Relaxed structures from a DFT study of Cr on Ge's site at the 30° Shockley partial in Ge (Fd-3m)

They can include metastable forms and reference structures, such as a clean host or a free molecule. Learned potentials proposed many of the starting structures, and made any amorphous part.

The defect in the dipole's cell (CrGe575, charge -2, net moment 3.9 μB), relaxed in r2SCAN:
576
Lattice="21.4749 -19.7064 0.976 20.3655 19.7064 -0.8394 0 0 16.0607" pbc="T T T"
Ge 12.512 9.426 -0.336
Ge 28.774 10.246 -0.274
Ge 17.225 6.146 -0.158
Ge 26.5 6.955 -0.176
Ge 26.474 9.406 -0.192
Ge 14.852 10.24 -0.216
Ge 14.874 12.711 -0.2
Ge 17.281 3.687 -0.084
Ge 24.256 3.683 -0.062
Ge 24.193 6.136 -0.127
Ge 19.547 6.96 -0.128
Ge 19.525 9.419 -0.148
Ge 21.845 10.235 -0.142
Ge 21.851 12.694 -0.117
Ge 17.214 13.523 -0.129
Ge 24.168 13.513 -0.143
Ge 17.271 15.986 -0.053
Ge 24.204 15.97 -0.079
Ge 21.951 2.86 -0.04
Ge 19.613 16.81 -0.027
Ge 19.75 -0.416 0.095
Ge 15.199 0.405 0.082
Ge 22.05 0.404 0.078
Ge 19.891 -2.871 0.197
Ge 12.935 -0.431 0.163
Ge 12.97 -2.902 0.291
Ge 26.909 -2.848 0.281
Ge 29.33 -6.943 0.427
Ge 10.747 -6.304 0.46
Ge 31.66 -6.079 0.531
Ge 10.741 -3.897 0.46
Ge 31.683 -3.585 0.48
Ge 8.411 -7.028 0.585
Ge 6.141 -2.895 0.701
Ge 34.066 -2.828 0.796
Ge 6.199 -0.41 0.872
Ge 34.135 -0.34 0.942
Ge 3.943 0.428 0.969
Ge 41.267 -0.424 1.114
Ge 38.974 0.417 1.167
Ge 4.228 2.886 1.19
Ge 6.597 3.686 1.271
Ge 6.646 6.154 1.363
Ge 34.535 3.762 1.468
Ge 34.582 6.2 1.522
Ge 8.995 6.942 1.579
Ge 11.343 10.276 1.643
Ge 32.301 2.784 1.708
Ge 29.965 6.995 1.683
Ge 29.946 9.435 1.7
Ge 9.599 -0.653 1.796
Ge 11.436 2.809 1.756
Ge 13.755 3.67 1.841
Ge 13.711 6.137 1.75
Ge 27.674 6.139 1.817
Ge 16.04 6.961 1.832
Ge 16.028 9.426 1.806
Ge 25.316 10.224 1.823
Ge 25.314 12.675 1.843
Ge 18.463 2.862 1.947
Ge 25.436 2.865 1.944
Ge 27.736 3.684 1.886
Ge 20.715 6.137 1.889
Ge 23.029 6.953 1.88
Ge 23.004 9.408 1.861
Ge 18.357 10.24 1.856
Ge 18.371 12.702 1.88
Ge 20.699 13.52 1.899
Ge 25.564 0.408 2.04
Ge 20.776 3.68 1.954
Ge 20.749 15.979 1.971
Ge 23.073 16.806 1.953
Ge 16.289 -0.42 2.141
Ge 23.263 -0.416 2.072
Ge 11.748 0.383 2.143
Ge 18.589 0.408 2.1
Ge 18.756 -16.814 2.177
Ge 21.08 -15.987 2.159
Ge 21.135 -13.527 2.24
Ge 21.074 -3.689 2.212
Ge 16.422 -2.877 2.229
Ge 23.387 -2.87 2.219
Ge 30.344 -0.254 2.151
Ge 16.521 -12.69 2.295
Ge 23.462 -12.706 2.257
Ge 16.525 -10.24 2.326
Ge 23.484 -10.242 2.291
Ge 18.835 -9.419 2.287
Ge 25.814 -9.423 2.341
Ge 18.815 -6.965 2.278
Ge 25.812 -6.955 2.324
Ge 14.173 -6.168 2.347
Ge 21.128 -6.145 2.268
Ge 14.13 -3.714 2.295
Ge 28.125 -3.642 2.325
Ge 28.142 -6.118 2.407
Ge 9.582 -3.01 2.434
Ge 30.449 -2.743 2.416
Ge 30.491 -10.278 2.509
Ge 11.896 -9.465 2.455
Ge 11.882 -7.026 2.479
Ge 32.833 -6.944 2.573
Ge 7.256 -6.221 2.611
Cr 32.638 0.501 2.646
Ge 7.277 -3.781 2.653
Ge 35.177 -6.144 2.765
Ge 35.21 -3.671 2.831
Ge 7.573 0.376 2.796
Ge 37.571 -2.883 2.929
Ge 2.827 -0.428 2.97
Ge 0.543 0.417 3.025
Ge 37.726 -0.409 3.123
Ge 35.423 0.445 3.155
Ge 7.799 2.825 3.26
Ge 35.674 2.907 3.429
Ge 10.174 6.08 3.622
Ge 33.42 6.995 3.555
Ge 10.17 3.584 3.689
Ge 31.144 3.797 3.67
Ge 31.098 6.223 3.683
Ge 12.509 6.941 3.729
Ge 12.513 9.427 3.679
Ge 28.791 10.231 3.735
Ge 26.511 6.961 3.83
Ge 26.48 9.412 3.818
Ge 14.848 10.251 3.797
Ge 14.863 12.727 3.812
Ge 14.953 2.854 3.893
Ge 28.89 2.865 3.899
Ge 17.275 3.678 3.933
Ge 24.262 3.68 3.945
Ge 17.219 6.139 3.857
Ge 24.204 6.136 3.885
Ge 19.542 6.956 3.887
Ge 19.525 9.417 3.865
Ge 21.846 10.234 3.871
Ge 21.859 12.694 3.893
Ge 17.204 13.531 3.885
Ge 24.179 13.513 3.867
Ge 24.225 15.973 3.929
Ge 28.924 0.394 4.043
Ge 21.958 2.861 3.971
Ge 17.253 15.996 3.959
Ge 19.593 16.814 3.988
Ge 19.799 -0.414 4.096
Ge 26.649 -0.41 4.101
Ge 15.075 0.401 4.129
Ge 22.098 0.406 4.077
Ge 22.214 -16.818 4.157
Ge 17.619 -15.98 4.211
Ge 24.553 -15.988 4.183
Ge 17.596 -3.697 4.235
Ge 24.568 -3.696 4.249
Ge 19.899 -2.87 4.209
Ge 12.768 -0.458 4.239
Ge 17.663 -13.524 4.284
Ge 24.617 -13.527 4.267
Ge 19.978 -12.703 4.257
Ge 26.956 -12.714 4.336
Ge 19.991 -10.245 4.291
Ge 15.363 -9.429 4.345
Ge 22.311 -9.427 4.295
Ge 15.345 -6.978 4.341
Ge 22.294 -6.969 4.284
Ge 17.65 -6.152 4.287
Ge 24.615 -6.153 4.314
Ge 12.973 -2.905 4.313
Ge 26.88 -2.858 4.289
Ge 13.065 -10.279 4.427
Ge 26.985 -10.244 4.362
Ge 29.334 -6.943 4.441
Ge 29.323 -9.427 4.488
Ge 10.7 -6.176 4.483
Ge 31.668 -6.083 4.546
Ge 10.684 -3.713 4.491
Ge 31.671 -3.59 4.478
Ge 8.408 -7.028 4.6
Ge 6.185 -2.927 4.704
Ge 6.398 -0.46 4.817
Ge 34.053 -2.833 4.85
Ge 4.096 0.407 4.93
Ge 41.176 -0.416 5.131
Ge 32.147 0.631 5.118
Ge 34.338 -0.387 5.239
Ge 38.871 0.421 5.184
Ge 4.251 2.876 5.191
Ge 6.611 3.678 5.266
Ge 6.656 6.149 5.367
Ge 34.564 3.768 5.476
Ge 34.577 6.204 5.543
Ge 9.001 6.941 5.588
Ge 32.269 2.985 5.666
Ge 29.962 6.995 5.728
Ge 29.946 9.435 5.733
Ge 11.345 10.276 5.659
Ge 11.406 2.792 5.786
Ge 13.701 6.125 5.769
Ge 27.665 6.152 5.839
Ge 16.033 6.954 5.846
Ge 16.026 9.421 5.814
Ge 25.315 10.221 5.837
Ge 13.738 3.653 5.861
Ge 27.713 3.699 5.886
Ge 20.718 6.136 5.9
Ge 23.031 6.952 5.889
Ge 23.003 9.406 5.874
Ge 18.357 10.237 5.866
Ge 18.375 12.701 5.885
Ge 25.309 12.67 5.863
Ge 20.703 13.519 5.906
Ge 18.468 2.862 5.958
Ge 25.42 2.865 5.967
Ge 20.779 3.68 5.966
Ge 20.757 15.98 5.971
Ge 23.083 16.809 5.954
Ge 16.326 -0.422 6.106
Ge 23.225 -0.418 6.124
Ge 30.168 -0.386 6.061
Ge 18.617 0.407 6.082
Ge 25.513 0.409 6.102
Ge 18.737 -16.817 6.199
Ge 21.066 -15.99 6.18
Ge 21.068 -3.692 6.23
Ge 16.427 -2.878 6.235
Ge 23.379 -2.873 6.236
Ge 21.125 -13.53 6.256
Ge 16.519 -12.69 6.309
Ge 23.452 -12.707 6.275
Ge 16.523 -10.24 6.343
Ge 23.477 -10.245 6.307
Ge 18.833 -9.421 6.305
Ge 18.811 -6.966 6.298
Ge 25.801 -6.966 6.338
Ge 21.123 -6.148 6.286
Ge 14.136 -3.718 6.316
Ge 28.092 -3.672 6.336
Ge 11.58 0.358 6.266
Ge 11.896 -9.47 6.439
Ge 25.807 -9.43 6.358
Ge 11.886 -7.033 6.441
Ge 14.178 -6.171 6.354
Ge 28.129 -6.139 6.418
Ge 30.418 -2.816 6.423
Ge 30.493 -10.278 6.522
Ge 32.835 -6.944 6.591
Ge 7.249 -6.227 6.631
Ge 9.55 -3 6.582
Ge 7.256 -3.79 6.7
Ge 35.178 -6.144 6.794
Ge 35.216 -3.67 6.873
Ge 2.88 -0.422 6.912
Ge 7.395 0.413 6.916
Ge 37.58 -2.878 6.959
Ge 0.586 0.417 6.973
Ge 37.739 -0.409 7.213
Ge 9.531 -0.647 7.255
Ge 35.44 0.454 7.313
Ge 7.764 2.847 7.291
Ge 35.652 2.918 7.463
Ge 10.166 6.084 7.641
Ge 33.423 7.013 7.578
Ge 10.152 3.591 7.711
Ge 31.145 3.731 7.727
Ge 31.124 6.182 7.719
Ge 12.505 6.94 7.745
Ge 12.514 9.424 7.692
Ge 28.775 10.244 7.747
Ge 26.498 6.96 7.85
Ge 26.473 9.409 7.836
Ge 14.853 10.24 7.81
Ge 14.88 12.711 7.823
Ge 14.968 2.854 7.904
Ge 28.863 2.896 7.903
Ge 17.283 3.685 7.944
Ge 17.226 6.144 7.869
Ge 24.192 6.137 7.903
Ge 19.548 6.959 7.9
Ge 19.527 9.418 7.878
Ge 21.847 10.234 7.885
Ge 21.853 12.693 7.908
Ge 17.22 13.521 7.896
Ge 24.169 13.512 7.883
Ge 24.206 15.97 7.946
Ge 29.008 0.444 8.044
Ge 21.946 2.86 7.99
Ge 24.25 3.683 7.965
Ge 17.281 15.983 7.967
Ge 19.622 16.809 7.998
Ge 19.747 -0.417 8.128
Ge 26.721 -0.41 8.106
Ge 15.202 0.404 8.112
Ge 22.045 0.404 8.111
Ge 22.227 -16.819 8.161
Ge 17.609 -15.983 8.235
Ge 24.566 -15.992 8.184
Ge 19.891 -2.872 8.227
Ge 12.937 -0.431 8.193
Ge 17.656 -13.525 8.303
Ge 24.622 -13.53 8.273
Ge 19.975 -12.705 8.275
Ge 26.963 -12.724 8.345
Ge 19.991 -10.246 8.307
Ge 22.311 -9.426 8.312
Ge 22.297 -6.967 8.3
Ge 24.618 -6.15 8.33
Ge 17.639 -6.149 8.305
Ge 17.588 -3.694 8.253
Ge 24.565 -3.69 8.265
Ge 12.971 -2.902 8.321
Ge 26.884 -2.864 8.308
Ge 26.986 -10.252 8.375
Ge 13.048 -10.248 8.446
Ge 15.359 -9.43 8.363
Ge 15.334 -6.979 8.36
Ge 29.322 -9.432 8.502
Ge 29.326 -6.948 8.456
Ge 10.748 -6.305 8.489
Ge 10.741 -3.898 8.489
Ge 31.662 -3.596 8.504
Ge 8.411 -7.03 8.611
Ge 31.662 -6.09 8.563
Ge 6.142 -2.897 8.727
Ge 34.035 -2.826 8.887
Ge 6.201 -0.411 8.891
Ge 3.945 0.428 8.983
Ge 41.302 -0.425 9.122
Ge 39.021 0.416 9.17
Ge 4.23 2.885 9.216
Ge 34.246 -0.371 9.328
Ge 6.598 3.686 9.3
Ge 6.647 6.153 9.392
Ge 34.559 3.769 9.518
Ge 34.579 6.208 9.563
Ge 8.996 6.941 9.608
Ge 29.951 7.023 9.721
Ge 29.939 9.457 9.736
Ge 11.347 10.271 9.672
Ge 9.596 -0.653 9.823
Ge 11.436 2.808 9.786
Ge 32.254 3.005 9.766
Ge 13.712 6.135 9.78
Ge 16.031 9.42 9.829
Ge 13.755 3.669 9.871
Ge 27.712 3.703 9.916
Ge 20.715 6.138 9.92
Ge 27.664 6.156 9.852
Ge 16.042 6.957 9.859
Ge 23.029 6.955 9.911
Ge 23.003 9.41 9.891
Ge 18.36 10.236 9.883
Ge 25.315 10.227 9.853
Ge 18.379 12.697 9.905
Ge 25.313 12.677 9.873
Ge 20.705 13.516 9.926
Ge 18.463 2.863 9.978
Ge 25.419 2.868 9.978
Ge 20.775 3.681 9.986
Ge 20.758 15.975 9.995
Ge 23.08 16.805 9.979
Ge 23.241 -0.417 10.118
Ge 30.081 -0.39 10.103
Ge 18.591 0.408 10.135
Ge 25.534 0.411 10.092
Ge 18.766 -16.818 10.206
Ge 21.086 -15.986 10.187
Ge 21.069 -3.69 10.245
Ge 16.29 -0.419 10.174
Ge 11.746 0.382 10.172
Ge 21.136 -13.527 10.268
Ge 16.521 -12.688 10.329
Ge 23.462 -12.709 10.287
Ge 23.48 -10.247 10.321
Ge 18.834 -9.42 10.318
Ge 18.812 -6.966 10.309
Ge 21.125 -6.147 10.3
Ge 14.13 -3.712 10.326
Ge 16.423 -2.876 10.26
Ge 23.38 -2.872 10.254
Ge 16.523 -10.239 10.359
Ge 25.809 -9.432 10.372
Ge 25.799 -6.967 10.354
Ge 14.173 -6.165 10.378
Ge 28.127 -6.143 10.437
Ge 28.084 -3.677 10.357
Ge 30.405 -2.819 10.443
Ge 32.24 0.645 10.395
Ge 30.492 -10.279 10.539
Ge 11.894 -9.46 10.487
Ge 11.881 -7.022 10.51
Ge 9.581 -3.01 10.462
Ge 32.843 -6.95 10.602
Ge 7.256 -6.222 10.64
Ge 7.276 -3.782 10.682
Ge 35.193 -6.162 10.796
Ge 7.567 0.374 10.824
Ge 35.242 -3.695 10.869
Ge 37.611 -2.894 10.96
Ge 2.85 -0.429 10.989
Ge 0.576 0.417 11.038
Ge 37.901 -0.434 11.164
Ge 35.643 0.405 11.231
Ge 7.798 2.824 11.289
Ge 35.701 2.886 11.463
Ge 33.429 7.01 11.596
Ge 10.169 3.582 11.719
Ge 31.108 3.882 11.747
Ge 10.174 6.078 11.652
Ge 31.093 6.289 11.732
Ge 12.515 9.423 11.71
Ge 12.509 6.938 11.76
Ge 14.855 10.234 11.824
Ge 28.788 10.238 11.775
Ge 14.879 12.703 11.838
Ge 14.952 2.855 11.924
Ge 28.876 2.891 11.921
Ge 17.219 6.14 11.888
Ge 24.201 6.139 11.919
Ge 19.542 6.957 11.918
Ge 26.507 6.967 11.868
Ge 19.525 9.418 11.897
Ge 26.478 9.418 11.853
Ge 21.846 10.235 11.902
Ge 21.859 12.695 11.925
Ge 17.218 13.515 11.914
Ge 24.179 13.514 11.9
Ge 21.955 2.863 12.006
Ge 17.275 3.679 11.964
Ge 24.259 3.684 11.985
Ge 17.278 15.975 11.988
Ge 24.225 15.973 11.962
Ge 19.614 16.807 12.016
Ge 19.797 -0.412 12.136
Ge 26.653 -0.409 12.142
Ge 22.095 0.409 12.124
Ge 28.923 0.422 12.094
Ge 22.225 -16.817 12.183
Ge 17.636 -15.981 12.239
Ge 24.561 -15.987 12.211
Ge 19.899 -2.868 12.242
Ge 15.073 0.402 12.16
Ge 17.67 -13.523 12.314
Ge 24.621 -13.526 12.296
Ge 19.985 -12.701 12.287
Ge 19.994 -10.243 12.321
Ge 22.313 -9.425 12.326
Ge 22.295 -6.966 12.316
Ge 24.617 -6.151 12.346
Ge 17.651 -6.149 12.319
Ge 17.596 -3.695 12.267
Ge 24.566 -3.692 12.284
Ge 12.972 -2.904 12.344
Ge 26.881 -2.86 12.33
Ge 12.766 -0.457 12.27
Ge 26.96 -12.714 12.366
Ge 26.987 -10.243 12.393
Ge 15.366 -9.422 12.377
Ge 15.346 -6.973 12.372
Ge 13.068 -10.266 12.461
Ge 29.326 -9.428 12.518
Ge 29.337 -6.944 12.471
Ge 10.698 -6.172 12.514
Ge 10.682 -3.709 12.522
Ge 31.69 -3.593 12.51
Ge 8.405 -7.021 12.635
Ge 31.676 -6.087 12.57
Ge 6.185 -2.927 12.736
Ge 34.09 -2.856 12.876
Ge 6.396 -0.46 12.851
Ge 4.093 0.406 12.967
Ge 32.334 0.634 12.97
Ge 34.491 -0.421 13.215
Ge 41.264 -0.427 13.162
Ge 38.995 0.418 13.213
Ge 4.252 2.876 13.224
Ge 6.612 3.678 13.297
Ge 6.656 6.149 13.398
Ge 34.595 3.769 13.503
Ge 34.594 6.207 13.574
Ge 9.001 6.941 13.619
Ge 32.3 2.986 13.654
Ge 11.345 10.275 13.688
Ge 11.405 2.791 13.816
Ge 13.701 6.124 13.801
Ge 29.961 7.004 13.787
Ge 16.026 9.419 13.849
Ge 29.945 9.444 13.775
Ge 13.737 3.652 13.892
Ge 27.721 3.7 13.931
Ge 20.716 6.138 13.933
Ge 27.666 6.153 13.872
Ge 16.033 6.952 13.878
Ge 23.029 6.954 13.924
Ge 23.002 9.408 13.907
Ge 18.357 10.235 13.901
Ge 25.313 10.223 13.872
Ge 18.376 12.698 13.924
Ge 25.308 12.672 13.897
Ge 20.704 13.518 13.941
Ge 30.295 -0.349 14.023
Ge 18.467 2.864 13.991
Ge 25.427 2.866 14.001
Ge 20.778 3.682 14
Ge 20.759 15.978 14.01
Ge 23.085 16.809 13.99
Ge 16.323 -0.421 14.138
Ge 18.612 0.409 14.116
Ge 18.764 -16.816 14.226
Ge 21.084 -15.983 14.207
Ge 23.248 -0.413 14.163
Ge 25.547 0.412 14.157
Ge 21.136 -13.524 14.287
Ge 16.531 -12.683 14.338
Ge 23.461 -12.7 14.305
Ge 23.484 -10.238 14.337
Ge 18.838 -9.417 14.335
Ge 18.814 -6.962 14.329
Ge 21.127 -6.144 14.318
Ge 14.135 -3.716 14.347
Ge 21.072 -3.687 14.262
Ge 16.426 -2.877 14.266
Ge 23.384 -2.868 14.273
Ge 11.577 0.358 14.297
Ge 16.528 -10.234 14.373
Ge 25.814 -9.422 14.389
Ge 25.811 -6.955 14.368
Ge 14.178 -6.169 14.386
Ge 28.143 -6.125 14.448
Ge 28.118 -3.652 14.369
Ge 30.454 -2.794 14.448
Ge 11.895 -9.463 14.471
Ge 11.885 -7.027 14.472
Ge 30.494 -10.278 14.554
Ge 32.836 -6.944 14.624
Ge 9.548 -2.999 14.614
Ge 7.247 -6.223 14.666
Ge 7.254 -3.787 14.734
Ge 35.191 -6.175 14.812
Ge 35.241 -3.715 14.886
Ge 37.599 -2.897 14.976
Ge 2.886 -0.423 14.962
Ge 0.594 0.415 15.033
Ge 7.391 0.412 14.952
Ge 37.843 -0.434 15.194
Ge 9.529 -0.647 15.29
Ge 35.586 0.439 15.252
Ge 7.763 2.847 15.324
Ge 35.678 2.907 15.491
Ge 33.431 7.014 15.603
Ge 10.151 3.59 15.742
Ge 10.166 6.084 15.672
Ge 31.15 6.138 15.743
Ge 31.2 3.67 15.776
Ge 12.504 6.941 15.777
Ge 14.967 2.854 15.935
Ge 28.899 2.881 15.927
Ge 26.829 -0.393 16.136
Ge 29.166 0.443 16.108
Ge 22.23 -16.818 16.196
Ge 24.568 -15.991 16.217
Ge 17.623 -15.977 16.255
Ge 17.666 -13.52 16.331
Ge 24.624 -13.529 16.306
Ge 19.983 -12.7 16.304
Ge 19.998 -10.241 16.337
Ge 22.317 -9.42 16.343
Ge 22.306 -6.96 16.33
Ge 17.64 -6.148 16.335
Ge 17.588 -3.693 16.283
Ge 24.584 -3.678 16.295
Ge 26.964 -12.722 16.377
Ge 26.988 -10.249 16.406
Ge 15.361 -9.429 16.393
Ge 15.335 -6.979 16.39
Ge 24.629 -6.14 16.36
Ge 13.05 -10.247 16.473
Ge 29.323 -9.428 16.533
